[rev-vdW-DF2] reaction NiCp(NO)(g) + 5/2 [AlH(CH3)2]2(g) → NiAl(s) + AlCp(g) + 3 Al(CH3)3(g) + HCHO(g) + 3 H2(g) + 1/2 N2(g) (remark: this method missed its lab check, putting depositions too far uphill): reaction energy without zero-point or thermal corrections = 0.34 eV, ΔG at 200 °C with each gas at 1 bar = -3.31 eV, ΔG at 300 °C with each gas at 1 bar = -3.99 eV, ΔG at 400 °C with each gas at 1 bar = -4.67 eV
[optB88-vdW//rev-vdW-DF2] the reaction Ni(CH2CHCH2)2(g) + 12 H2O(g) → Ni(s) + 6 CO2(g) + 17 H2(g) (remark: this method missed its lab check, putting depositions too far uphill): reaction energy without zero-point or thermal corrections = 3.97 eV, ΔG at 200 °C with each gas at 1 bar = -3.89 eV, ΔG at 300 °C with each gas at 1 bar = -4.92 eV, ΔG at 400 °C with each gas at 1 bar = -5.99 eV
[rev-vdW-DF2] reaction 29 NiSi(s) + Ni(EtCp)2(g) → 15 Ni2Si(s) + 14 SiC(s) + 9 H2(g) (remark: this method missed its lab check, putting depositions too far uphill): reaction energy without zero-point or thermal corrections = -4.05 eV, ΔG at 200 °C with each gas at 1 bar = -9.72 eV, ΔG at 300 °C with each gas at 1 bar = -10.52 eV, ΔG at 400 °C with each gas at 1 bar = -11.30 eV
[rev-vdW-DF2] reaction TiCpCl3(g) + 11/6 (CH3)2NNH2(g) → TiN(s) + CpH(g) + 11/6 CH3NCH2(g) + 1/6 N2(g) + 3 HCl(g) + 1/2 NH3(g) (remark: this method missed its lab check, putting depositions too far uphill): reaction energy without zero-point or thermal corrections = 1.64 eV, ΔG at 200 °C with each gas at 1 bar = -1.43 eV, ΔG at 300 °C with each gas at 1 bar = -1.95 eV, ΔG at 400 °C with each gas at 1 bar = -2.47 eV
[rev-vdW-DF2] reaction Cu(hfac)(cod)(g) + 13/2 H2O2(g) → Cu(s) + cyclo[CH2CHCHCH2CHCHCHCH](g) + 5 CO2(g) + 5 H2O(g) + 6 HF(g), cod: 1,5-cyclooctadiene, hfac: hexafluoroacetylacetonate (remark: this method missed its lab check, putting depositions too far uphill): reaction energy without zero-point or thermal corrections = -20.94 eV, ΔG at 200 °C with each gas at 1 bar = -27.91 eV, ΔG at 300 °C with each gas at 1 bar = -29.26 eV, ΔG at 400 °C with each gas at 1 bar = -30.60 eV
[rev-vdW-DF2] reaction Ti(CH3)Cl3(g) + Si2H6(g) → TiSi2(s) + H2(g) + CH4(g) + 3 HCl(g) (remark: this method missed its lab check, putting depositions too far uphill): reaction energy without zero-point or thermal corrections = 0.74 eV, ΔG at 200 °C with each gas at 1 bar = -0.69 eV, ΔG at 300 °C with each gas at 1 bar = -0.99 eV, ΔG at 400 °C with each gas at 1 bar = -1.29 eV
[r2SCAN+rVV10//rev-vdW-DF2] reaction MoBr₄ (gas) + 10/3 SiH₃N(CH₃)₂ (gas) → MoSi₂ (solid) + 4/3 SiBr₃N(CH₃)₂ (gas) + 2 CH₃NCH₂ (gas) + 6 H₂ (gas) (remark: this method missed its lab check, putting depositions too far uphill): reaction energy without zero-point or thermal corrections = -0.96 eV, ΔG at 200 °C with each gas at 1 bar = -3.93 eV, ΔG at 300 °C with each gas at 1 bar = -4.45 eV, ΔG at 400 °C with each gas at 1 bar = -4.97 eV
[rev-vdW-DF2] reaction WOF4(g) + H2(g) + 4/3 NH3(g) → W(s) + 2/3 N2(g) + H2O(g) + 4 HF(g) (remark: this method missed its lab check, putting depositions too far uphill): reaction energy without zero-point or thermal corrections = 3.20 eV, ΔG at 200 °C with each gas at 1 bar = 1.65 eV, ΔG at 300 °C with each gas at 1 bar = 1.32 eV, ΔG at 400 °C with each gas at 1 bar = 1.00 eV